a bilayer of ZrSSe (S-Zr-Se from the bottom) on ZrSe2 in AbC AbC stacking, sites lettered from the bottom, anions in capitals, strained to a common lattice by HSE06-D3(BJ) on r2SCAN+rVV10 geometries (remark: not checked against measurements) => electrostatic potential difference (vacuum above minus vacuum below) -49.2 mV